Computed values

| formula | case | method | remark | orientationally averaged static dielectric constant, clamped cell | out-of-plane static dielectric constant at fixed strain | ε∞ (mean) | εa at fixed strain (static, long axis) | b-axis static k value at fixed strain | static dielectric tensor component ε33 at fixed strain, with 3 along the polar axis c |
|---|---|---|---|---|---|---|---|---|---|
| Lu-doped polar orthorhombic HfO2 (Pca2₁) with Lu on 6.25% of cation sites and charge-compensating vacancies on 1.56% of O sites | film orientation (111), 0% biaxial strain, Hf30Lu2O63 simulation cell, one quasi-random structure | r²SCAN+rVV10 | not checked against measurements | 20.7 | 20.5 | 4.67 | 18.5 | 22.1 | 21.6 |